First-principles data

| crystal | space group | functional | remark | formation energy from the elements [eV per atom] |
|---|---|---|---|---|
| TaNiGa | P-62m | HSE06 | doubtful: it includes the strain energy of another functional's geometry | -0.36 |